formula & symmetry & theory & result \\
\hline
C$_{10}$H$_{6}$Cl$_{6}$N$_{2}$Zn & P$\bar{4}$b2 & r2SCAN+rVV10 & hole mass (along c) 0.94 m_e \\
KNiScCl6 & P312 & r2SCAN+U+rVV10 & hole mass (in the ab plane) 4.8 m_e; hole mass (along c) 46 m_e \\
Rb$_{2}$TeF$_{6}$ & I4/m & r2SCAN & hole mass (in the ab plane) 11 m_e; hole mass (along c) 8.1 m_e \\
C$_{11}$H$_{12}$FIN$_{4}$O$_{3}$ & P1 & r2SCAN+rVV10 & hole mass (at 17° from b) 1.7 m_e; hole mass (at 23° from the normal to the bc plane) 2.8 m_e; hole mass (at 5° from the normal to the ab plane) 19 m_e \\
RbLuMgS$_{3}$ & Cmcm & r2SCAN+rVV10 & hole mass (along b) 1.4 m_e; hole mass (along a) 2.0 m_e; hole mass (along c) 11 m_e \\
Sn$_{3}$B$_{4}$O$_{9}$ & P2$_{1}$/c & r2SCAN & hole mass (along b) 0.78 m_e; hole mass (at 20° from the normal to the bc plane) 1.7 m_e; hole mass (at 20° from c) 3.9 m_e \\
CsPb(BF4)Cl2 & P-4m2 & r2SCAN & hole mass (in the ab plane) 0.43 m_e; hole mass (along c) 23 m_e \\
Ba$_{3}$Si$_{2}$As$_{4}$ & C2/c & r2SCAN+rVV10 & hole mass (at 2° from the normal to the ab plane) 0.40 m_e; hole mass (along b) 0.99 m_e; hole mass (at 2° from a) 5.6 m_e \\
C$_{5}$H$_{5}$BO$_{4}$ & P2$_{1}$/c & r2SCAN+rVV10 & hole mass (along a) 0.91 m_e; hole mass (along b) 20 m_e; hole mass (normal to the ab plane) 26 m_e \\
Mo$_{3}$Te$_{2}$Se$_{4}$ & P$\bar{6}$m2 & r2SCAN+rVV10 & hole mass (in the ab plane) 0.76 m_e \\
LaBiOTe$_{2}$ & P4/nmm & r2SCAN+rVV10 & hole mass (in the ab plane) 0.71 m_e; hole mass (along c) 8.0 m_e \\
ZnC$_{2}$O$_{4}$·4H$_{2}$O & P3$_{1}$21 & r2SCAN+rVV10 & hole mass (along c) 5.6 m_e \\
Cs$_{2}$SnO$_{2}$ & P2$_{1}$2$_{1}$2$_{1}$ & r2SCAN+rVV10 & hole mass (along a) 1.2 m_e; hole mass (along c) 1.9 m_e; hole mass (along b) 2.0 m_e \\
NaMnAsO4 & Pnma & r2SCAN+U & hole mass (along b) 3.1 m_e; hole mass (along a) 19 m_e; hole mass (along c) 21 m_e \\
MgAu$_{2}$F$_{8}$ & P2$_{1}$/c & r2SCAN & hole mass (along b) 1.6 m_e; hole mass (at 7° from c) 49 m_e \\
NaGa(SeO$_{4}$)$_{2}$ & C2/m & r2SCAN & hole mass (along b) 1.4 m_e; hole mass (at 18° from [10−1]) 1.8 m_e; hole mass (at 11° from [101]) 19 m_e \\
HgZn(SeCN)4 & I-4 & r2SCAN & hole mass (in the ab plane) 9.3 m_e; hole mass (along c) 2.4 m_e \\
BaScNpO$_{6}$ & P$\bar{3}$1c & r2SCAN & hole mass (in the ab plane) 4.3 m_e; hole mass (along c) 3.2 m_e \\
NaAg2ScBr6 & R3 & r2SCAN+rVV10 & hole mass (in the ab plane) 2.5 m_e; hole mass (along c) 1.5 m_e \\
Tl$_{2}$MgBrCl$_{3}$ & Immm & r2SCAN+rVV10 & hole mass (along c) 0.35 m_e; hole mass (along a) 1.2 m_e; hole mass (along b) 1.8 m_e \\
Rb$_{4}$ThO$_{4}$ & C2/m & r2SCAN & hole mass (at 14° from the normal to the ab plane) 1.6 m_e; hole mass (along b) 14 m_e; hole mass (at 14° from a) 32 m_e \\
Sr$_{2}$SnO$_{2}$S$_{2}$ & C2/m & r2SCAN & hole mass (at 2° from c) 0.57 m_e; hole mass (along b) 2.6 m_e; hole mass (at 2° from the normal to the bc plane) 13 m_e \\
Rb$_{2}$Pu$_{2}$O$_{5}$ & P4/mmm & r2SCAN & hole mass (in the ab plane) 2.2 m_e \\
MgZnO2 & R-3m & r2SCAN & hole mass (in the ab plane) 2.5 m_e; hole mass (along c) 1.9 m_e \\